Relaxed structures from a DFT study of S on Si's site at the intrinsic stacking fault on (111) in SiC (F-43m)

They can include metastable forms, forms that only their symmetry keeps from distorting, and reference structures, such as a clean host or a free molecule. Many lattices were held, and may come from another functional. Learned potentials proposed many of the starting structures, and made any amorphous part.

A periodic cell with the fault and a point defect at one site (132 C, 1 S and 131 Si atoms), relaxed in r2SCAN:
264
Lattice="9.2362 -5.3325 0 0 10.6651 0 0 0 27.6685" pbc="T T T"
C 7.698 -2.668 1.878
C 0.001 -0.001 1.878
C 3.079 -0.002 1.878
C 6.158 -0.002 1.878
C 1.54 2.665 1.877
C 4.618 2.665 1.877
C 7.697 2.665 1.878
C 0 5.331 1.878
C 3.079 5.331 1.877
C 6.158 5.331 1.878
C 1.54 7.997 1.878
C 4.619 7.997 1.878
Si 6.158 -3.556 2.506
Si 4.619 -0.89 2.507
Si 7.697 -0.89 2.507
Si 0.001 1.777 2.506
Si 3.079 1.776 2.506
Si 6.157 1.777 2.506
Si 1.54 4.443 2.506
Si 4.619 4.443 2.506
Si 7.698 4.443 2.507
Si 0 7.109 2.506
Si 3.079 7.109 2.506
Si 1.54 9.775 2.507
C 6.159 -3.553 4.392
C 1.54 -0.888 4.393
C 4.619 -0.888 4.393
C 7.697 -0.887 4.392
C 0.002 1.779 4.391
C 3.079 1.779 4.392
C 6.157 1.779 4.391
C 1.54 4.446 4.391
C 4.619 4.446 4.392
C 7.698 4.445 4.392
C 0 7.112 4.392
C 3.079 7.112 4.392
Si 7.699 -4.441 5.019
Si 3.079 -1.776 5.022
Si 6.158 -1.776 5.022
Si 1.54 0.89 5.021
Si 4.618 0.89 5.021
Si 7.696 0.891 5.019
Si 0.001 3.557 5.02
Si 3.079 3.557 5.02
Si 6.158 3.557 5.02
Si 1.54 6.224 5.02
Si 4.619 6.224 5.02
Si 0 8.889 5.022
C 7.701 -4.438 6.904
C 3.079 -1.772 6.909
C 6.159 -1.774 6.909
C 1.541 0.893 6.907
C 4.618 0.893 6.907
C 7.694 0.895 6.904
C 0.002 3.56 6.905
C 3.079 3.56 6.905
C 6.157 3.561 6.905
C 1.539 6.227 6.904
C 4.619 6.227 6.904
C 0 8.892 6.909
Si 4.619 -2.661 7.537
Si 7.701 -2.661 7.536
Si 0.002 0.005 7.535
Si 3.079 0.006 7.538
Si 6.157 0.005 7.535
Si 9.234 0.009 7.529
Si 1.541 2.671 7.534
Si 4.617 2.671 7.534
Si 7.694 2.671 7.535
Si 3.079 5.339 7.532
Si 6.161 5.341 7.529
Si 1.54 8.004 7.537
C 4.619 -2.657 9.425
C 7.703 -2.657 9.424
C 0.003 0.008 9.423
C 3.079 0.012 9.427
C 6.156 0.008 9.423
C 9.23 0.015 9.408
C 1.541 2.676 9.419
C 4.618 2.675 9.419
C 7.692 2.676 9.424
C 3.079 5.341 9.413
C 6.165 5.348 9.408
C 1.54 8.008 9.425
Si 6.162 -3.545 10.048
Si 7.7 -0.877 10.046
Si 0.007 1.786 10.05
Si 9.233 1.787 10.048
Si 1.53 4.459 10.034
Si 4.629 4.459 10.034
Si 7.695 4.455 10.046
Si 1.542 -0.88 10.052
Si 4.617 -0.88 10.052
Si 3.079 1.795 10.055
Si 6.152 1.786 10.05
Si 3.079 7.114 10.051
C 6.164 -3.541 11.933
C 1.543 -0.876 11.945
C 4.616 -0.876 11.946
C 7.697 -0.877 11.933
C 0.01 1.782 11.946
C 6.149 1.782 11.946
C 9.231 1.792 11.933
C 1.515 4.465 11.896
C 4.644 4.465 11.896
C 7.698 4.456 11.933
C 3.079 7.114 11.937
C 3.08 1.817 11.956
Si 7.702 -4.433 12.563
Si 3.079 -1.778 12.566
Si 6.164 -1.767 12.564
Si 1.561 0.908 12.555
Si 4.598 0.908 12.555
Si 7.693 0.899 12.563
Si 0.008 3.57 12.556
Si 6.151 3.57 12.556
Si 9.231 3.566 12.564
Si 3.08 3.654 12.566
Si 1.536 6.227 12.571
Si 4.623 6.226 12.57
C 3.079 3.961 14.308
C 7.731 -4.43 14.457
C 6.182 -1.763 14.456
C 1.567 0.827 14.496
C 4.593 0.826 14.496
C 7.664 0.902 14.457
C 0.012 3.574 14.451
C 6.148 3.574 14.451
C 9.213 3.57 14.456
C 1.485 6.292 14.46
C 4.674 6.292 14.46
C 3.08 8.88 14.461
Si 1.552 4.508 15.045
Si 4.607 4.508 15.045
Si 6.194 -3.526 15.087
Si 4.629 -0.951 15.105
Si 7.704 -0.875 15.085
Si 0.016 1.809 15.098
Si 6.143 1.809 15.098
Si 9.201 1.807 15.087
Si 7.691 4.458 15.085
Si 3.079 7.101 15.073
Si 1.53 9.715 15.105
S 3.08 1.554 15.166
C 6.172 -3.562 16.981
C 4.627 -0.924 16.988
C 7.7 -0.896 16.979
C 3.08 1.684 16.975
C 0.012 1.769 16.984
C 6.147 1.769 16.984
C 9.224 1.771 16.981
C 1.537 4.44 16.954
C 4.622 4.44 16.954
C 7.696 4.437 16.98
C 3.08 7.097 16.973
C 1.533 9.742 16.988
Si 3.08 3.56 17.548
Si 6.172 -1.797 17.613
Si 1.511 0.834 17.623
Si 4.648 0.834 17.623
Si 7.696 0.879 17.607
Si 9.223 3.535 17.613
Si 0.01 3.555 17.599
Si 6.15 3.555 17.599
Si 1.537 6.211 17.593
Si 4.622 6.211 17.593
Si 7.699 6.211 17.607
Si 3.08 8.861 17.613
C 6.162 -1.791 19.496
C 1.54 0.871 19.494
C 4.619 0.871 19.494
C 7.695 0.878 19.492
C 0.003 3.546 19.486
C 3.08 3.527 19.452
C 6.156 3.545 19.486
C 9.234 3.542 19.496
C 1.539 6.209 19.483
C 4.62 6.209 19.482
C 7.701 6.21 19.492
C 3.08 8.872 19.495
Si 7.702 -2.677 20.12
Si 3.079 -0.019 20.123
Si 6.163 -0.015 20.125
Si 1.541 2.655 20.109
Si 4.619 2.655 20.109
Si 7.694 2.655 20.12
Si 0.001 5.322 20.116
Si 3.08 5.315 20.099
Si 6.158 5.322 20.116
Si 9.232 5.317 20.125
Si 1.538 7.983 20.119
Si 4.621 7.983 20.119
C 7.7 -2.676 22.005
C 3.08 -0.012 22.006
C 6.158 -0.011 22.007
C 1.542 2.655 21.996
C 4.617 2.655 21.996
C 7.696 2.656 22.005
C 0.001 5.322 22.002
C 3.08 5.317 21.99
C 6.159 5.323 22.002
C 1.539 7.986 22.004
C 4.62 7.986 22.004
C 0.001 10.654 22.007
Si 4.619 -0.901 22.634
Si 7.699 -0.899 22.633
Si 0.003 1.768 22.632
Si 3.08 1.767 22.629
Si 6.157 1.768 22.632
Si 1.541 4.433 22.627
Si 4.619 4.433 22.627
Si 7.696 4.434 22.633
Si 0 7.1 22.632
Si 3.079 7.096 22.627
Si 6.16 7.1 22.632
Si 1.54 9.764 22.634
C 4.619 -0.898 24.518
C 7.698 -0.897 24.518
C 0.002 1.77 24.517
C 3.079 1.77 24.515
C 6.157 1.77 24.517
C 1.541 4.436 24.514
C 4.618 4.436 24.514
C 7.697 4.436 24.518
C 0 7.102 24.517
C 3.08 7.1 24.514
C 6.159 7.102 24.517
C 1.54 9.767 24.518
Si 6.159 -1.785 25.147
Si 1.541 0.881 25.146
Si 4.618 0.881 25.146
Si 7.697 0.882 25.146
Si 0.002 3.548 25.145
Si 3.08 3.548 25.144
Si 6.157 3.548 25.145
Si 1.54 6.213 25.145
Si 4.619 6.213 25.145
Si 7.698 6.214 25.146
Si 0 8.88 25.147
Si 3.079 8.879 25.146
C 6.158 -1.782 27.032
C 1.54 0.884 27.032
C 4.618 0.884 27.032
C 7.697 0.884 27.032
C 0.001 3.551 27.031
C 3.079 3.55 27.03
C 6.158 3.55 27.031
C 1.54 6.216 27.031
C 4.619 6.216 27.031
C 7.698 6.217 27.032
C 0 8.883 27.032
C 3.079 8.882 27.032
Si 7.698 -2.67 27.661
Si 3.079 -0.005 27.661
Si 6.158 -0.004 27.661
Si 1.54 2.662 27.66
Si 4.618 2.662 27.66
Si 7.697 2.662 27.661
Si 0.001 5.328 27.66
Si 3.079 5.328 27.66
Si 6.158 5.328 27.66
Si 1.54 7.994 27.66
Si 4.619 7.994 27.66
Si 0.001 10.661 27.661

A periodic cell with the fault and a point defect at one site (132 C, 1 S and 131 Si atoms), relaxed in r2SCAN:
264
Lattice="9.2362 -5.3325 0 0 10.6651 0 0 0 27.6685" pbc="T T T"
C 4.621 -2.668 1.878
C 7.701 -2.669 1.878
C 0.003 -0.002 1.877
C 3.082 -0.002 1.877
C 6.16 -0.002 1.878
C 1.543 2.664 1.877
C 4.621 2.665 1.877
C 7.7 2.664 1.877
C 0.003 5.33 1.877
C 3.082 5.331 1.877
C 6.161 5.331 1.877
C 1.542 7.997 1.877
Si 6.16 -3.557 2.505
Si 1.542 -0.891 2.505
Si 4.621 -0.89 2.506
Si 7.699 -0.891 2.505
Si 0.003 1.776 2.506
Si 3.082 1.776 2.505
Si 6.16 1.776 2.505
Si 1.542 4.442 2.505
Si 4.621 4.443 2.505
Si 7.699 4.442 2.505
Si 0.002 7.108 2.505
Si 3.081 7.108 2.505
C 6.159 -3.555 4.391
C 1.54 -0.889 4.391
C 4.619 -0.889 4.392
C 7.698 -0.889 4.391
C 0.002 1.777 4.392
C 3.08 1.777 4.391
C 6.159 1.777 4.391
C 1.541 4.444 4.391
C 4.619 4.444 4.391
C 7.698 4.443 4.391
C 0.001 7.11 4.391
C 3.08 7.11 4.391
Si 7.698 -4.444 5.02
Si 3.079 -1.777 5.02
Si 6.159 -1.778 5.019
Si 1.541 0.889 5.02
Si 4.619 0.889 5.02
Si 7.698 0.888 5.019
Si 0.001 3.555 5.02
Si 3.08 3.555 5.019
Si 6.158 3.555 5.02
Si 1.54 6.222 5.02
Si 4.619 6.222 5.019
Si 0.001 8.887 5.019
C 7.696 -4.443 6.906
C 3.078 -1.776 6.906
C 6.157 -1.776 6.905
C 1.539 0.89 6.906
C 4.617 0.89 6.906
C 7.696 0.889 6.905
C 0 3.556 6.906
C 3.078 3.557 6.906
C 6.156 3.556 6.906
C 9.235 3.556 6.906
C 1.539 6.223 6.906
C 4.618 6.223 6.905
Si 4.617 -2.664 7.533
Si 7.696 -2.665 7.533
Si -0.001 0.001 7.533
Si 3.077 0.001 7.534
Si 6.156 0.001 7.533
Si 1.539 2.667 7.533
Si 4.616 2.667 7.534
Si 7.695 2.666 7.533
Si -0.001 5.334 7.533
Si 3.079 5.335 7.533
Si 6.156 5.334 7.533
Si 1.538 8.001 7.534
C 9.233 -5.331 9.419
C 4.614 -2.662 9.418
C 7.693 -2.664 9.418
C 3.075 0.003 9.421
C 6.152 0.003 9.418
C 9.233 0.003 9.419
C 1.536 2.669 9.419
C 4.613 2.668 9.421
C 7.692 2.666 9.418
C 3.077 5.337 9.418
C 6.154 5.334 9.419
C 1.535 8.003 9.421
Si 6.152 -3.552 10.044
Si 9.232 -3.552 10.047
Si 1.535 -0.885 10.049
Si 4.614 -0.886 10.048
Si 7.692 -0.885 10.044
Si 3.073 1.78 10.049
Si 6.152 1.779 10.047
Si 9.232 1.78 10.047
Si 1.538 4.448 10.044
Si 4.614 4.447 10.047
Si 7.693 4.443 10.044
Si 3.075 7.114 10.047
C 9.226 -3.55 11.931
C 1.533 -0.882 11.938
C 4.612 -0.885 11.937
C 7.688 -0.882 11.925
C 3.069 1.779 11.938
C 6.148 1.78 11.934
C 9.23 1.782 11.934
C 1.538 4.449 11.926
C 4.611 4.447 11.934
C 7.691 4.442 11.926
C 3.072 7.116 11.934
C 6.147 7.114 11.925
Si 3.072 -1.772 12.569
Si 6.154 -1.776 12.565
Si 9.229 -1.765 12.554
Si 1.525 0.897 12.573
Si 4.61 0.892 12.569
Si 7.689 0.893 12.565
Si 3.071 3.557 12.565
Si 6.151 3.559 12.564
Si 9.231 3.56 12.565
Si 1.533 6.225 12.564
Si 4.61 6.225 12.565
Si 7.682 6.221 12.555
C 9.227 -1.749 14.424
C 7.667 6.214 14.424
C 3.067 -1.768 14.467
C 6.153 -1.775 14.456
C 1.506 0.907 14.477
C 4.604 0.893 14.468
C 7.686 0.9 14.454
C 3.068 3.552 14.465
C 6.148 3.559 14.455
C 9.233 3.565 14.465
C 1.53 6.227 14.455
C 4.602 6.225 14.454
Si 9.16 -3.512 15.097
Si 1.53 -0.862 15.075
Si 4.618 -0.889 15.089
Si 7.692 -0.881 15.091
Si 3.05 1.771 15.075
Si 6.151 1.787 15.087
Si 9.228 1.785 15.083
Si 1.521 4.446 15.081
Si 4.607 4.446 15.082
Si 7.685 4.458 15.081
Si 3.067 7.11 15.087
Si 6.148 7.109 15.091
C 8.949 -3.39 16.86
C 1.599 -0.901 17.016
C 4.627 -0.895 16.981
C 7.67 -0.822 16.98
C 3.117 1.73 17.016
C 6.157 1.8 16.979
C 1.517 4.444 16.974
C 4.593 4.422 16.976
C 7.685 4.462 16.974
C 0.005 7.141 16.976
C 3.058 7.097 16.979
C 6.085 7.099 16.98
Si 7.663 -4.405 17.571
Si 6.166 -1.784 17.595
Si 9.185 -1.77 17.572
Si 4.671 0.863 17.625
Si 7.691 0.923 17.604
Si 3.045 3.565 17.611
Si 6.149 3.565 17.602
Si 9.21 3.577 17.612
Si 1.525 6.223 17.602
Si 4.585 6.207 17.604
Si 3.127 8.852 17.625
S 1.782 0.747 17.711
C 7.7 -4.445 19.475
C 6.168 -1.785 19.488
C 1.614 0.844 19.499
C 4.646 0.879 19.502
C 7.708 0.894 19.491
C 3.081 3.546 19.487
C 0.001 3.551 19.475
C 6.162 3.553 19.488
C 1.542 6.216 19.488
C 4.618 6.207 19.491
C 0.008 8.888 19.487
C 3.1 8.866 19.502
Si 7.707 -2.674 20.11
Si 3.142 -0.038 20.143
Si 6.182 -0.01 20.124
Si 1.537 2.681 20.099
Si 4.631 2.66 20.119
Si 7.7 2.664 20.119
Si 0.005 5.326 20.112
Si 3.081 5.329 20.119
Si 6.164 5.329 20.112
Si 9.221 5.325 20.099
Si 1.549 7.989 20.118
Si 4.638 7.98 20.124
C 7.706 -2.673 22.001
C 0.021 -0.001 21.985
C 3.102 -0.015 22.018
C 6.172 -0.008 22.009
C 1.549 2.645 21.985
C 4.627 2.66 22.002
C 7.707 2.662 22.003
C 0.009 5.324 22.001
C 3.086 5.323 22.003
C 6.168 5.326 22.001
C 1.548 7.992 22.002
C 4.631 7.988 22.008
Si 6.17 -3.563 22.633
Si 4.639 -0.902 22.643
Si 7.709 -0.898 22.633
Si 0.008 1.771 22.624
Si 3.093 1.767 22.629
Si 6.168 1.771 22.631
Si 1.548 4.433 22.624
Si 4.628 4.438 22.63
Si 7.709 4.439 22.624
Si 0.009 7.102 22.63
Si 3.088 7.102 22.631
Si 1.553 9.767 22.629
C 4.629 -0.897 24.524
C 7.705 -0.895 24.519
C 0.009 1.771 24.512
C 3.086 1.772 24.515
C 6.165 1.773 24.516
C 1.547 4.433 24.511
C 4.626 4.439 24.516
C 7.708 4.441 24.511
C 0.007 7.104 24.516
C 3.086 7.104 24.516
C 6.166 7.104 24.519
C 1.547 9.771 24.515
Si 7.705 -4.449 25.144
Si 6.167 -1.784 25.149
Si 1.547 0.883 25.143
Si 4.626 0.883 25.146
Si 7.704 0.883 25.145
Si 0.007 3.548 25.144
Si 3.086 3.549 25.143
Si 6.166 3.551 25.142
Si 1.546 6.214 25.142
Si 4.625 6.216 25.145
Si 0.008 8.882 25.143
Si 3.086 8.882 25.146
C 7.703 -4.447 27.03
C 6.164 -1.782 27.034
C 1.545 0.885 27.03
C 4.623 0.886 27.032
C 7.702 0.885 27.031
C 0.006 3.55 27.031
C 3.084 3.551 27.03
C 6.163 3.552 27.029
C 1.544 6.216 27.029
C 4.623 6.218 27.031
C 0.005 8.884 27.03
C 3.083 8.884 27.032
Si 4.623 -2.67 27.66
Si 7.703 -2.67 27.66
Si 0.005 -0.004 27.659
Si 3.083 -0.003 27.659
Si 6.162 -0.003 27.66
Si 1.544 2.663 27.659
Si 4.623 2.663 27.658
Si 7.701 2.663 27.659
Si 0.004 5.328 27.658
Si 3.083 5.329 27.659
Si 6.163 5.33 27.659
Si 1.544 7.994 27.658

A periodic cell with the fault and a point defect at one site (132 C, 1 S and 131 Si atoms), relaxed in r2SCAN:
264
Lattice="9.2362 -5.3325 0 0 10.6651 0 0 0 27.6685" pbc="T T T"
C 7.692 -2.67 1.88
C 3.074 -0.004 1.88
C 6.154 -0.004 1.882
C 9.232 -0.003 1.88
C 1.534 2.663 1.88
C 4.614 2.663 1.881
C 7.692 2.663 1.881
C 3.074 5.33 1.882
C 6.153 5.329 1.881
C 9.231 5.328 1.882
C 1.535 7.995 1.88
C 4.614 7.996 1.88
Si 9.231 -3.558 2.506
Si 4.614 -0.893 2.506
Si 7.694 -0.893 2.508
Si 3.074 1.774 2.504
Si 6.154 1.774 2.507
Si 9.232 1.774 2.507
Si 1.535 4.441 2.506
Si 4.614 4.441 2.507
Si 7.691 4.439 2.509
Si 3.075 7.109 2.508
Si 6.153 7.107 2.507
Si 1.534 9.772 2.506
C 9.23 -3.559 4.395
C 4.615 -0.892 4.396
C 7.696 -0.894 4.399
C 3.074 1.774 4.394
C 6.155 1.774 4.397
C 9.232 1.774 4.395
C 1.536 4.442 4.396
C 4.614 4.442 4.397
C 7.688 4.438 4.401
C 3.075 7.111 4.399
C 6.153 7.107 4.395
C 1.533 9.772 4.395
Si 3.075 -1.775 5.02
Si 6.156 -1.781 5.019
Si 1.533 0.885 5.008
Si 4.615 0.885 5.009
Si 7.696 0.885 5.019
Si 0 3.55 5.02
Si 6.149 3.549 5.023
Si 3.075 3.553 5.009
Si 9.23 3.55 5.019
Si 1.536 6.221 5.019
Si 4.614 6.222 5.019
Si 7.69 6.217 5.019
C 3.076 -1.769 6.923
C 6.158 -1.779 6.91
C 1.533 0.884 6.904
C 4.617 0.886 6.908
C 7.697 0.884 6.91
C 0.006 3.548 6.923
C 6.146 3.548 6.928
C 3.076 3.555 6.908
C 9.23 3.552 6.91
C 1.538 6.222 6.91
C 4.614 6.224 6.91
C 7.691 6.217 6.91
Si 4.619 -2.662 7.529
Si 7.696 -2.672 7.53
Si 3.075 0.015 7.496
Si 6.163 -0.005 7.528
Si 1.55 2.655 7.497
Si 4.602 2.657 7.502
Si 7.694 2.659 7.531
Si 0.004 5.331 7.529
Si 3.077 5.339 7.527
Si 6.15 5.333 7.531
Si 9.226 5.326 7.526
Si 1.534 8.001 7.53
C 7.711 -2.67 9.42
C 4.611 -2.647 9.419
C 6.165 -0.003 9.421
C 3.072 0.068 9.443
C 1.595 2.626 9.443
C 7.685 2.661 9.42
C 0.013 5.316 9.419
C 3.08 5.34 9.421
C 6.147 5.324 9.42
C 9.227 5.327 9.419
C 1.544 8.013 9.42
C 4.566 2.636 9.451
Si 6.158 -3.552 10.046
Si 7.709 -0.895 10.047
S 3.079 1.778 10.039
Si 7.688 4.438 10.046
Si 0.003 7.108 10.046
Si 3.08 7.123 10.047
Si 9.22 -3.584 10.059
Si 4.65 -0.885 10.06
Si 6.178 1.752 10.062
Si 1.559 4.469 10.06
Si 4.606 4.475 10.062
Si 1.506 9.776 10.059
C 6.162 -3.551 11.932
C 1.543 -0.887 11.931
C 4.624 -0.887 11.932
C 7.704 -0.887 11.932
C 0.003 1.78 11.931
C 3.088 1.783 11.855
C 6.167 1.78 11.934
C 1.544 4.448 11.932
C 7.7 4.446 11.931
C 4.626 4.451 11.934
C 0.006 7.112 11.932
C 3.084 7.115 11.932
Si 1.517 0.876 12.549
Si 3.084 -1.777 12.563
Si 6.17 -1.778 12.565
Si 4.655 0.876 12.553
Si 7.71 0.888 12.565
Si 0.003 3.559 12.563
Si 3.086 3.594 12.553
Si 6.166 3.56 12.564
Si 9.235 3.554 12.564
Si 1.545 6.232 12.565
Si 4.624 6.233 12.565
Si 7.695 6.22 12.564
C 1.556 0.898 14.434
C 4.617 0.898 14.437
C 3.086 3.55 14.437
C 7.704 -4.439 14.453
C 3.086 -1.775 14.451
C 6.164 -1.773 14.453
C 7.703 0.893 14.453
C 0.006 3.56 14.451
C 6.165 3.56 14.452
C 1.546 6.224 14.453
C 4.625 6.225 14.454
C 0.007 8.892 14.453
Si 6.164 -3.551 15.088
Si 1.548 -0.886 15.081
Si 4.623 -0.887 15.082
Si 7.702 -0.884 15.087
Si 0.006 1.784 15.081
Si 3.086 1.782 15.084
Si 6.165 1.784 15.083
Si 1.543 4.447 15.082
Si 4.627 4.447 15.083
Si 7.704 4.448 15.087
Si 0.007 7.114 15.088
Si 3.085 7.113 15.087
C 6.162 -3.553 16.975
C 1.544 -0.884 16.97
C 4.623 -0.884 16.971
C 7.702 -0.887 16.975
C 0.006 1.779 16.97
C 3.083 1.78 16.97
C 6.16 1.779 16.971
C 1.546 4.445 16.971
C 4.62 4.445 16.971
C 7.7 4.446 16.975
C 0.005 7.113 16.975
C 3.083 7.113 16.975
Si 7.701 -4.442 17.604
Si 3.082 -1.774 17.603
Si 6.162 -1.775 17.604
Si 1.543 0.891 17.604
Si 4.622 0.891 17.604
Si 7.701 0.891 17.604
Si 0.005 3.556 17.603
Si 3.083 3.557 17.604
Si 6.16 3.557 17.603
Si 1.544 6.224 17.604
Si 4.622 6.224 17.604
Si 0.004 8.89 17.604
C 7.699 -4.443 19.486
C 3.08 -1.776 19.485
C 6.159 -1.776 19.486
C 1.541 0.89 19.486
C 4.619 0.89 19.486
C 7.698 0.89 19.486
C 0.002 3.555 19.485
C 3.08 3.555 19.486
C 6.159 3.555 19.486
C 1.541 6.221 19.486
C 4.62 6.221 19.487
C 0.002 8.889 19.486
Si 4.619 -2.666 20.118
Si 7.698 -2.666 20.118
Si 0.001 0.001 20.119
Si 3.08 0 20.119
Si 6.159 0.001 20.119
Si 1.541 2.667 20.119
Si 4.619 2.667 20.119
Si 7.698 2.667 20.118
Si 0.001 5.333 20.118
Si 3.08 5.333 20.119
Si 6.159 5.333 20.118
Si 1.541 7.999 20.118
C 4.618 -2.667 22.002
C 7.696 -2.667 22.002
C 0 -0.001 22.002
C 3.078 -0.001 22.002
C 6.157 -0.001 22.003
C 1.539 2.666 22.003
C 4.618 2.666 22.003
C 7.697 2.666 22.002
C -0.001 5.332 22.002
C 3.078 5.332 22.003
C 6.157 5.332 22.002
C 1.539 7.998 22.002
Si 4.617 -0.89 22.633
Si 7.696 -0.89 22.633
Si -0.001 1.777 22.633
Si 3.078 1.777 22.634
Si 6.157 1.777 22.633
Si 1.539 4.443 22.633
Si 4.618 4.443 22.634
Si 7.696 4.443 22.633
Si -0.001 7.109 22.633
Si 3.078 7.109 22.633
Si 6.157 7.109 22.633
Si 1.539 9.776 22.633
C 9.234 -3.557 24.517
C 4.616 -0.891 24.517
C 7.694 -0.891 24.517
C 3.077 1.775 24.518
C 6.155 1.776 24.517
C 9.234 1.775 24.517
C 1.537 4.442 24.517
C 4.616 4.442 24.517
C 7.695 4.442 24.517
C 3.076 7.108 24.517
C 6.155 7.108 24.517
C 1.537 9.774 24.517
Si 6.155 -1.78 25.148
Si 9.234 -1.78 25.148
Si 1.537 0.887 25.148
Si 4.616 0.887 25.148
Si 7.694 0.887 25.148
Si 3.076 3.553 25.148
Si 6.155 3.553 25.148
Si 9.234 3.553 25.148
Si 1.537 6.219 25.148
Si 4.616 6.219 25.148
Si 7.694 6.219 25.148
Si 3.076 8.885 25.148
C 6.154 -1.78 27.033
C 9.233 -1.78 27.033
C 1.536 0.886 27.034
C 4.615 0.886 27.034
C 7.693 0.886 27.034
C 3.075 3.553 27.034
C 6.154 3.552 27.033
C 9.233 3.552 27.033
C 1.536 6.219 27.033
C 4.615 6.218 27.034
C 7.693 6.219 27.033
C 3.075 8.884 27.033
Si 7.693 -2.669 27.662
Si 3.075 -0.003 27.662
Si 6.154 -0.003 27.663
Si 9.233 -0.003 27.662
Si 1.535 2.664 27.662
Si 4.615 2.664 27.662
Si 7.693 2.664 27.662
Si 3.075 5.33 27.663
Si 6.154 5.33 27.662
Si 9.232 5.329 27.663
Si 1.536 7.996 27.662
Si 4.615 7.996 27.662
